Simulation summary

| compound | symmetry | case | functional | surface energy [J/m2] |
|---|---|---|---|---|
| lithium bisulfate (010) | P21/c | outermost layer Li (out of LiO), subsurface O (out of LiO) and O | r2SCAN+rVV10 | 0.4 |
| barium trisulfide (010) | P21212 | outermost layer a half-occupied layer of S, subsurface S | r2SCAN+rVV10 | 0.5 |